{"formula": "SiGe etching by aqueous HF2⁻ plus NH4⁺ (cluster SiH2(OH)-GeH3, Si-Ge bond broken)", "case": "1 M pre-complexed etchant, +3 explicit H2O, associative route", "xc": "LC-ωPBE-D3(BJ)/SMD//B3LYP-D4", "remark": "this method missed its lab check", "ΔG(separated reactants → product complex) at 25 °C [kJ/mol]": -82.8}
{"formula": "the aqueous cleavage of the Si-Si bond of SiH2(SiH3)-SiH3 (a cluster model of silicon) by F⁻", "case": "6 further explicit waters, etchant at 1 mol/L, associative path", "xc": "LC-ωPBE-D3(BJ)/SMD//B3LYP-D4", "remark": "this method missed its lab check", "ΔG(separated reactants → product complex) at 25 °C [kJ/mol]": -24.8}
{"formula": "rupture of the Si–O linkage of Si(OH)F2-OSi(OH)3 (a molecular model of SiO2) on attack by HF together with HCl in water", "case": "1 M pre-complexed etchant, +3 explicit H2O, associative route", "xc": "r2SCAN-D4/SMD//B3LYP-D4", "remark": "this method missed its lab check", "ΔG(separated reactants → product complex) at 25 °C [kJ/mol]": 12.4}
{"formula": "aqueous cleavage of the B-N bond of B(NH2)2-NHB(NH2)2 (a cluster model of boron nitride) by water", "case": "+3 explicit H2O, pure H2O, associative", "xc": "LC-ωPBE-D3(BJ)/SMD//B3LYP-D4", "remark": "this method missed its lab check", "ΔG(separated reactants → product complex) at 25 °C [kJ/mol]": -11.9}
{"formula": "Si–Si bond-breaking reaction between HF2⁻ and SiF3-Si(SiH3)2GeH3, a cluster model for SiGe, in water", "case": "3 added explicit waters, c(etchant) = 1 mol/L, along the associative path", "xc": "ωB97M-V/SMD//B3LYP-D4", "remark": "this method missed its lab check", "ΔG(separated reactants → product complex) at 25 °C [kJ/mol]": -142.7}
{"formula": "the aqueous cleavage of the Si-Si bond of Si(OH)3-SiH2SiH3 (a cluster model of silicon) by HF", "case": "3 further explicit waters, etchant at 1 mol/L, associative path", "xc": "ωB97M-V/SMD//B3LYP-D4", "remark": "this method missed its lab check", "ΔG(separated reactants → product complex) at 25 °C [kJ/mol]": -110.2}
{"formula": "aqueous cleavage of the Si-P bond of Si(OH)3-PH2 (a cluster model of phosphorus-doped silicon) by F⁻", "case": "3 added explicit waters, c(etchant) = 1 mol/L, along the associative path", "xc": "PBE0-D3(BJ)/SMD//B3LYP-D4", "remark": "this method missed its lab check", "ΔG(separated reactants → product complex) at 25 °C [kJ/mol]": -43.4}
{"formula": "aqueous reaction of water with the InSb model cluster InCl2(H2O)-SbH2 that breaks the In–Sb bond", "case": "3 extra explicit H2O, pure water, hydrolysis reaction", "xc": "LC-ωPBE-D3(BJ)/SMD//B3LYP-D4", "remark": "this method missed its lab check; includes the metal's uptake of water; the metal may hold too few waters", "ΔG(separated reactants → product complex) at 25 °C [kJ/mol]": 52.8}
{"formula": "Ti-O bond breaking by H3PO4(aq) in TiO2 modeled as a TiF3-OTi(OH)3 cluster", "case": "3 additional explicit H₂O, etchant at 1 mol L⁻¹, path starting with binding of the new group at the metal center", "xc": "PBE0-D3(BJ)/SMD//B3LYP-D4", "remark": "this method missed its lab check; includes the metal's uptake of water; the metal may hold too few waters; forms with a further bridge, which can be much lower, were left out", "ΔG(separated reactants → product complex) at 25 °C [kJ/mol]": -27.3}
{"formula": "the aqueous cleavage of the Si-N bond of Si(NHSiH3)2(NH2)-NHSiH3 (a cluster model of silicon nitride) by H2PO4⁻", "case": "3 further explicit waters, etchant at 1 mol/L, associative path", "xc": "r2SCAN-D4/SMD//B3LYP-D4", "remark": "this method missed its lab check", "ΔG(separated reactants → product complex) at 25 °C [kJ/mol]": -26.2}
{"formula": "reaction of Si(OSiH3)2F–OSiH3 (model compound for SiO2) with H3PO4 and the H3O⁺ ion that cleaves the Si–O linkage in water", "case": "1 M pre-complexed etchant, +3 explicit H2O, associative route", "xc": "PBE0-D3(BJ)/SMD//B3LYP-D4", "remark": "this method missed its lab check", "ΔG(separated reactants → product complex) at 25 °C [kJ/mol]": 38.7}
{"formula": "aqueous cleavage of the Si-Si bond of SiF-Si at a corner of a ten-atom cage cut from silicon and capped with H, as on a (111) face (a cluster model of silicon) by F⁻ with NH4⁺", "case": "1 M pre-complexed etchant, +3 explicit H2O, associative route", "xc": "LC-ωPBE-D3(BJ)/SMD//B3LYP-D4", "remark": "this method missed its lab check", "ΔG(separated reactants → product complex) at 25 °C [kJ/mol]": -49.0}
{"formula": "Si-Ge bond breaking by HF(aq) in SiGe modeled as a Si(OH)3-Ge(SiH3)3 cluster", "case": "3 added explicit waters, c(etchant) = 1 mol/L, along the associative path", "xc": "PBE0-D3(BJ)/SMD//B3LYP-D4", "remark": "this method missed its lab check", "ΔG(separated reactants → product complex) at 25 °C [kJ/mol]": -73.8}
{"formula": "aqueous-phase reaction of Si(OH)3-OH with HF and H3O⁺ that breaks the Si–O bond", "case": "1 M pre-complexed etchant, +3 explicit H2O, associative route", "xc": "ωB97M-V/SMD//B3LYP-D4", "remark": "this method missed its lab check", "ΔG(separated reactants → product complex) at 25 °C [kJ/mol]": -8.2}
{"formula": "aqueous-phase attack of the HF2⁻ ion that cleaves the Si–N bond of Si(OH)3-NH2 (a cluster representing silicon nitride)", "case": "1 extra explicit H2O, 1 M etchant, associative mechanism", "xc": "ωB97M-V/SMD//B3LYP-D4", "remark": "this method missed its lab check; with so few waters the separated reactants lie too high, so the etchant seems too reactive", "ΔG(separated reactants → product complex) at 25 °C [kJ/mol]": -42.3}
{"formula": "the aqueous cleavage of the Si-Si bond of Si(OH)3-SiH2PH2 (a cluster model of phosphorus-doped silicon) by HF", "case": "3 further explicit waters, etchant at 1 mol/L, associative path", "xc": "DLPNO-CCSD(T)/CBS//B3LYP-D4 plus ωB97M-V/SMD solvation", "remark": "this method missed its lab check", "ΔG(separated reactants → product complex) at 25 °C [kJ/mol]": -110.7}
{"formula": "aqueous cleavage of the Zn-O bond of Zn(OH)(H2O)2-OIn(OH)2(H2O) (a cluster model of an oxide of In, Ga, Zn or Sn, such as IGZO or ITO) by H2O2 (keeping its O-O bond)", "case": "3 additional explicit H₂O, etchant at 1 mol L⁻¹, path starting with binding of the new group at the metal center", "xc": "ωB97M-V/C-PCM//B3LYP-D4", "remark": "this method missed its lab check; includes the metal's uptake of water; the metal may hold too few waters; forms with a further bridge, which can be much lower, were left out", "ΔG(separated reactants → product complex) at 25 °C [kJ/mol]": -6.6}
{"formula": "aqueous cleavage of the Si-Si bond of Si(NH2)3-SiH3 (a cluster model of silicon-rich nitride) by F⁻", "case": "3 added explicit waters, c(etchant) = 1 mol/L, along the associative path", "xc": "r2SCAN-D4/SMD//B3LYP-D4", "remark": "this method missed its lab check", "ΔG(separated reactants → product complex) at 25 °C [kJ/mol]": -71.3}
{"formula": "the aqueous cleavage of the Al-N bond of Al(OH)2(H2O)-NHAl(OH)2(H2O) (a cluster model of AlN) by HF2⁻ with NH4⁺", "case": "3 further explicit waters, etchant at 1 mol/L, its parts already together, a path on which the metal first binds the new group", "xc": "ωB97M-V/C-PCM//B3LYP-D4", "remark": "this method missed its lab check; includes the metal's uptake of water; the metal may hold too few waters; forms with a further bridge, which can be much lower, were left out", "ΔG(separated reactants → product complex) at 25 °C [kJ/mol]": -133.6}
{"formula": "Ge-Si bond breaking by NH2O⁻(aq) in SiGe modeled as a GeH(OH)2-SiH3 cluster", "case": "3 added explicit waters, c(etchant) = 1 mol/L, along the associative path", "xc": "ωB97M-V/SMD//B3LYP-D4", "remark": "this method missed its lab check", "ΔG(separated reactants → product complex) at 25 °C [kJ/mol]": -22.6}
{"formula": "wet-etch reaction in which aqueous HF2⁻ breaks the Si-Si bond of silicon modeled as a SiH(SiH3)2-SiH3 cluster", "case": "2 added explicit waters, c(etchant) = 1 mol/L, along the associative path", "xc": "r2SCAN-D4/SMD//B3LYP-D4", "remark": "this method missed its lab check", "ΔG(separated reactants → product complex) at 25 °C [kJ/mol]": -38.1}
{"formula": "cleavage of the Si–Ge bond by aqueous F⁻ in the Si(GeH3)(OH)2-GeH3 cluster model of SiGe", "case": "1 extra explicit H2O, 1 M etchant, associative mechanism", "xc": "r2SCAN-D4/SMD//B3LYP-D4", "remark": "this method missed its lab check; with so few waters the separated reactants lie too high, so the etchant seems too reactive", "ΔG(separated reactants → product complex) at 25 °C [kJ/mol]": -97.7}
{"formula": "the aqueous cleavage of the Sn-O bond of Sn(OH)3-OSn(OH)2CH3 (a cluster model of a tin-oxo resist) by water", "case": "3 further explicit waters, in pure water, hydrolysis", "xc": "ωB97M-V/C-PCM//B3LYP-D4", "remark": "this method missed its lab check; includes the metal's uptake of water; the metal may hold too few waters; forms with a further bridge, which can be much lower, were left out", "ΔG(separated reactants → product complex) at 25 °C [kJ/mol]": -42.5}
{"formula": "the aqueous cleavage of the Si-Si bond of SiH(OH)-Si on an edge of a ten-atom cage cut from silicon and capped with H, as on a (100) face (a cluster model of silicon) by F⁻ with NH4⁺", "case": "3 further explicit waters, etchant at 1 mol/L, its parts already together, associative path", "xc": "ωB97M-V/SMD//B3LYP-D4", "remark": "this method missed its lab check", "ΔG(separated reactants → product complex) at 25 °C [kJ/mol]": -51.2}